Computed values

Compound & Symmetry & System & Method & CBM effective mass [m_0] & measured \\
\hline
Al$_2$Mg$_3$BaGe$_2$O$_{10}$Cl$_2$ & #5 & carriers: electrons & HSE06 with spin-orbit coupling where it matters, over all directions & 0.40 & - \\
calcium bismuth oxide (Ca$_4$Bi$_2$O$_9$) & #165 & - & r2SCAN, without spin-orbit coupling, over all directions & 0.54 & - \\
inverse spinel TiMg$_2$O$_4$ & #74 & - & HSE06 with spin-orbit coupling where it matters, over all directions & 1.64 & - \\
scandium indium oxide (ScInO$_3$) & #148 & - & HSE06 with spin-orbit coupling where it matters, over all directions & 0.46 & - \\
GaAsO$_4$ & #14 & - & r2SCAN+rVV10 & 0.34 & - \\
indium vanadium iodide (InVI$_3$) & #63 & - & r2SCAN+rVV10 & 1.63 & - \\
Zn$_{11}$Cs$_8$GeS$_{16}$ & #1 & - & r2SCAN, without spin-orbit coupling, over all directions & 0.92 & - \\
HgF2 & P42/mnm & - & r2SCAN+rVV10 & 0.56 & - \\
HfGe2O6 & C2/c & - & r2SCAN+rVV10, without spin-orbit coupling, over all directions & 0.54 & - \\
SrPr2Al2O7 & I4/mmm & - & r2SCAN+rVV10 & 0.60 & - \\
lithium copper aluminum sulfide (LiCuAl$_2$S$_4$) & #4 & - & r2SCAN, without spin-orbit coupling, over all directions & 0.34 & - \\
SnLi$_2$TeO$_6$ & #34 & - & r2SCAN+rVV10 & 0.46 & - \\
lead selenide (PbSe) & #63 & - & r2SCAN, over all directions & 0.17 & PbSe (Fm-3m): electron mass 0.3 m_e (density-of-states) \\
PoO(TeO3) & Pca21 & carriers: electrons & HSE06 with spin-orbit coupling where it matters, over all directions & 0.57 & - \\
AlCu$_2$BS$_4$ & #82 & - & DFT (r2SCAN) & 0.48 & - \\
α-SrHPO4 & P-1 & carriers: electrons & HSE06 with spin-orbit coupling where it matters, over all directions & 0.50 & - \\